Compound, Space group, System, Theory, "Near-Fermi-level density of states (DOS, window half-width ≈ 0.4 eV) [states/eV per atom]"
HfV2Ga4, I4/mmm, "neutral Ga vacancy, 28-atom cell", HSE06 hybrid DFT, 0.381
Y5Co2Cu, Fmmm, -, DFT-LDA, 1.111